DFT results

When an O vacancy in amorphous In-Ga oxide (In:Ga = 1:2) is calculated with HISS (remark: a learned potential made the glass; not checked against measurements; some of its traps are shallow in r2SCAN, and may ionise in a larger cell), the standard deviation over sites of the transition level (+2/0) is 0.52 eV, the standard deviation over sites of the transition level (+2/0, after any downhill hop at each charge) is 0.42 eV and the standard deviation over sites of the transition level (+2/0, with both charges kept at one site) is 0.43 eV. We ran r²SCAN on an O atom (bonded to 3 In and 1 Ga; to 2 In, 1 Ga and 1 Zn without the defect; 2.79 Å from the defect) at an O vacancy holding two H (charge 0; as two H on metals; the missing O was bonded to 1 In, 1 Ga and 1 Zn; nearest metals Zn at 1.5 Å, Ga at 2.0 Å, In at 2.2 Å, Ga at 2.8 Å and Zn at 3.7 Å) in a-InGaZnO (In:Ga:Zn = 2:1:1) (remark: such values missed their lab check; a learned potential made the glass) and found that its quadrupole coupling C_Q of ¹⁷O is 4.97 MHz and its field-gradient asymmetry η is 0.68. When a-InGaZnO4:H_i (charge: -1, H–Ga bond: 1.57 Å, nearest O to H: 2.39 Å) is calculated with r²SCAN (remark: a learned potential made the glass; this method's wavenumbers just missed their lab check), the highest harmonic wavenumber of H is 1862 cm-1 and the Bader charge of H is -0.44 e. When the C–H complex (C(O)–H(i)) in monoclinic HfO2 [P21/c, no. 14] (3-coordinate O site, mean O–Hf bond length 2.08 Å, spin-only moments 1 μB (charge +2) and 0 μB (charge +1)) is calculated with HSE (remark: it has rearranged away from the named sites; one charge is never the lowest (negative U); such energies were too low in their lab check), the vertical emission energy if radiative (electron capture at charge +2) is 2.15 eV and the vertical photoionization energy (electron release from charge +1) is 4.43 eV. When the reaction Mo(PhEt)2 → Mo(PhEt)* + PhEt* (Mo(PhEt)2 = bis(ethylbenzene)molybdenum) at a full inhibitor layer of pyridine (bound by pyridine → C5H4N* + ½ H2; 4.5 per nm²) on clean TiN (100) facet (1.78 nm² surface unit cell, gas-phase pressure of 10 Pa) is calculated with transition-state theory on r2SCAN+rVV10 (remark: not checked against measurements; from a constrained structure, not a true saddle; its electronic state is in doubt; with estimated vibrations), the log10 of the prefactor of the reaction from the adsorbed state in s⁻¹ (250 °C) is 12.8 and the log10 of the rate constant of the reaction from the adsorbed state in s⁻¹ (250 °C) is -68.7. We ran optB88-vdW//rev-vdW-DF2 on the reaction Al(CH3)3Cl* + Cu* → Al(CH3)2Cl* + Cu(CH3)* on Cu(111) (remark: this method puts whole depositions too far uphill) and found that its reaction energy (each species adsorbed separately) is -0.46 eV. We ran r2SCAN+rVV10 on the removal of one surface atom as SiCl2(g) on initially bare Si(100), with buckled dimers (p(2×2)), after adsorbing 6.8 Cl per nm² (1.18 nm² cell) (remark: not checked against measurements; an upper bound) and found that its removal energy (at the easiest site found, with any ligands taken from the surface) is 5.60 eV. When cubic CsHgBr3 [Pm-3m, no. 221] (r2SCAN-relaxed structure) is calculated with r²SCAN (remark: without dispersion, so weakly bound layers or chains may lie too far apart), the mean Fermi velocity is 5.00 ×10⁵ m/s. When Si–O scission in SiO2 by NH2OH(aq) (attacking atom: O, cluster model: Si(OH)2F-OSiH3) (associative pathway, 3 additional explicit waters, etchant concentration 1 mol/L) is calculated with PBE0-D3(BJ)/SMD//B3LYP-D4 (remark: this method missed its lab check; the change with temperature is unreliable), the log10 of the Eyring rate per bond in s⁻¹ (80 °C, 1 mol/L of etchant) is -0.6. When a free-standing (-111) film of 6 cation layers cut from monoclinic (P21/c) Hf0.5Zr0.5O2 (Hf and Zr in alternate planes, bare, doped with 1 Ti for Hf per 44 Å² cell, dopants in the middle layers) is calculated with r2SCAN on r2SCAN+rVV10 geometries (remark: not checked against measurements), the solution energy (taking up rutile TiO2 and giving off monoclinic HfO2) is 0.339 eV per Ti and the magnitude of the change on doping in the vacuum-level step is 0.10 eV. We ran GGA-PBEsol on the band of the rock of SiH3 bonded to O (the lower in wavenumber of 2 such; one mode per cell) at the reacting site after the step O-H* + SiH3(NSi2H6) → O-SiH3* + disilazane on hydroxylated α-Al2O3(0001) (15.3 bridging OH/nm²) (lateral cell size 1.4 nm²) (remark: not checked against measurements; the product may have lower forms; rough, from few k-points) and found that its infrared intensity (per cell, summed over both in-plane directions) is 190 km/mol. When rutile-phase TiO2 ((001) layer biaxially strained by -1%, P42/mnm space group) is calculated with GGA-PBEsol (remark: not checked against measurements), the strain energy relative to the stress-free cell is 6.9 meV per formula unit and the mean in-plane stress (positive if tensile) is -3.7 GPa.